DFT results

compound, symmetry, case, theory, remark, result
Pt8NiPd, P4/m, -, r²SCAN, "doubtful: the run may have ended in a false, metastable or unconverged electronic or spin state", min. optical phonon freq. at Γ (imag. as negative) -212.1 1/cm
CaLaS2, R-3m, -, GGA-PBEsol, -, "min. optical phonon freq. at Γ (imag. as negative) 144.7 1/cm; e-ph resistivity at 300 K (I ∥ ab) 26.11 μΩ cm; ρ_c (phonon-limited, 300 K) 31.04 μΩ cm; λ_e-ph 0.343; electron MFP at 300 K 6.936 nm"
FrGe2F5, I4/mmm, -, r²SCAN, -, min. optical phonon freq. at Γ (imag. as negative) -338.5 1/cm; mean high-frequency relative permittivity 3.523; isotropically averaged refractive index n(λ → ∞) 1.877; Δn (n_e − n_o) -0.189
ZrCo2Sb2, I4/mmm, -, HSE, -, min. optical phonon freq. at Γ (imag. as negative) 69.50 1/cm
Ba6NaCd2In3, Immm, "(010) in-plane biaxial strain of +2%, no out-of-plane cell relaxation", GGA-PBEsol, -, min. optical phonon freq. at Γ (imag. as negative) 23.58 1/cm
EuCu2Sn2, C2/m, using the CaCu2Sn2 cell parameters, r²SCAN, -, min. optical phonon freq. at Γ (imag. as negative) 83.56 1/cm
KAlSe2O8, C2/m, -, r²SCAN, -, min. optical phonon freq. at Γ (imag. as negative) 66.12 1/cm; mean high-frequency relative permittivity 2.598; isotropically averaged refractive index n(λ → ∞) 1.612
chalcopyrite BeSiN2, I-42d, -, r²SCAN, -, min. optical phonon freq. at Γ (imag. as negative) 456.9 1/cm; orientation-averaged phonon thermal conductivity at 300 K 177.3 W/(m K); lattice thermal conductivity κ_⊥ (normal to c) at 300 K 166.6 W/(m K); κ_L along the c axis at 300 K 198.8 W/(m K); average lattice thermal conductivity of the isotopically pure crystal at 300 K 185.6 W/(m K)